## amorphous InGaZnO4 (cooled at 270 K/ps), O atom (bonded to 3 In and 1 Zn; 2.72 Å from the defect) at an O vacancy holding one H (charge +1; as H on metal; the missing O was bonded to 2 In and 2 Zn; nearest metals Zn at 2.0 Å, Zn at 2.0 Å, In at 2.1 Å, Zn at 3.2 Å and Ga at 3.3 Å)
r2SCAN results
remark: not checked against measurements; a learned potential made the glass; includes a lasting rearrangement of the glass; without the cell's charged background, about 0.2 eV higher per unit of positive charge; with the core hole its sign may differ
initial-state ΔBE(O 1s) vs. the O mean in the defect-free film: 0.39 eV
ΔEB(O 1s, initial state) with respect to the same site in the defect-free cell: 0.10 eV